Computed values

With r2SCAN, we obtain for LaO₂ (100) [P-1, no. 2] (8.8 Å thick film) an electron work function of 4.95 eV.
Calculations on O on the N site in KCN [Pmmn, no. 59] (1 in every 8 substituted) with HSE06 yield a computed maximum gap around the Fermi energy of 4.569 eV, a computed E_gap (HOMO-LUMO) of 1.885 eV, a cell spin magnetic moment of 1 μ_B and a largest atomic spin magnetic moment of 0.187 μ_B.